{"compound": "S2Ti", "space_group": "C2/m", "experiment": "S2Ti (CdI2 type, P-3m1): band gap 0.3 eV (single crystal)", "method": "HSE12", "calculated band gap [eV]": 1.02}
{"compound": "AlCoSb", "space_group": "F-43m", "method": "optPBE-vdW", "calculated band gap [eV]": 0.00}
{"compound": "La3SnZn2", "space_group": "P4/mmm", "method": "optB88-vdW", "calculated band gap [eV]": 0.00}
{"compound": "Al2InN3", "space_group": "P-3m1", "system": "+0.8% uniaxial strain along [11-20]", "method": "optB88-vdW", "calculated band gap [eV]": 2.26}
{"compound": "BaCd3Se4", "space_group": "P63/mmc", "system": "on the lattice of BaCa3Se4", "method": "HSE06", "calculated band gap [eV]": 1.18}
{"compound": "CaCdSi", "space_group": "F-43m", "method": "HSE06", "calculated band gap [eV]": 1.01}
{"compound": "HgS2Sn", "space_group": "R-3m", "method": "PBEsol", "remark": "doubtful: the gap is so narrow that the bands may be crossed or inverted", "calculated band gap [eV]": 0.02}
{"compound": "Pb4SSe2Te", "space_group": "P2/m", "method": "M06-SX", "calculated band gap [eV]": 0.71}